LaIn2Sb (space group P4/mmm)
functional: r2SCAN+rVV10
DOS(EF): 0.51 per eV per atom

hexagonal AlCrVC (space group #187)
functional: r2SCAN
DOS(EF): 0.43 per eV per atom

La2CoInGa (space group P4/mmm)
functional: r2SCAN
DOS(EF): 0.54 per eV per atom

Sr2Pd6GaSn (space group C2/m)
functional: r2SCAN
DOS(EF): 0.33 per eV per atom

FeCu2Al7 (space group P4/mnc)
functional: r2SCAN
DOS(EF): 0.24 per eV per atom

tetragonal Zn3Ni12Mn (space group #123)
functional: r2SCAN
DOS(EF): 0.68 per eV per atom

tetragonal Al4CuMn3 (space group #123)
functional: r2SCAN
DOS(EF): 0.33 per eV per atom

monoclinic BaK2Rb3Br6 (space group #12)
functional: r2SCAN+rVV10
DOS(EF): 0.30 per eV per atom